- body-centered cubic strontium: PBEsol density ρ 2.840 g/cm3, mean nearest-neighbor separation 4.052 Å, unit-cell parameter a 4.679 Å, average distance from the Sr site to its 8 nearest neighbors 4.052 Å [experiment: density 2.52 g/cm³ (γ, bcc, high-temperature phase, actual measurement temperature unclear), a = 4.85 Å (γ, bcc, high-temperature phase, stable above 813 K)]
- BeHgZn2Te4 (space group P-4m2), Pmm2 order with 57% unlike pairs: PBEsol density ρ 6.319 g/cm3, mean nearest-neighbor separation 2.591 Å
- D022 tantalum trialuminide: PBEsol density ρ 6.971 g/cm3, mean nearest-neighbor separation 2.709 Å, unit-cell parameter a 3.831 Å, length of lattice vector c 8.502 Å, average distance from the Al site to its 12 nearest neighbors 2.810 Å [experiment: density 7.02 g/cm³ (298 K), a = 5.433 Å (D0_22 type, larger face-centred cell)]
- BaMnZn2 (space group P4/mmm), spins alternating (100) planes: PBE density ρ 6.067 g/cm3, mean nearest-neighbor separation 2.824 Å
- Hg4S3Se (space group P3m1): r2SCAN density ρ 7.539 g/cm3, mean nearest-neighbor separation 2.582 Å, unit-cell parameter a 4.236 Å, length of lattice vector c 13.86 Å, average distance from the Hg site to its 4 nearest neighbors 2.596 Å
- GeTiCSn (space group Pmm2): PBEsol density ρ 5.525 g/cm3, mean nearest-neighbor separation 2.199 Å, unit-cell parameter a 3.389 Å, lattice parameter b 3.445 Å, length of lattice vector c 6.468 Å, average distance from the Ti site to its 2 nearest neighbors 2.006 Å
- MgCo3O4 (space group Pm): PBEsol density ρ 4.983 g/cm3, mean nearest-neighbor separation 1.910 Å, unit-cell parameter a 5.065 Å, lattice parameter b 3.165 Å, length of lattice vector c 5.511 Å, angle between the a and c axes of the conventional cell 90.61 deg
- Mg4Hg3O7 (space group R-3m): r2SCAN density ρ 8.453 g/cm3, mean nearest-neighbor separation 2.226 Å, unit-cell parameter a 3.115 Å, length of lattice vector c 56.86 Å, average distance from the Hg site to its 6 nearest neighbors 2.403 Å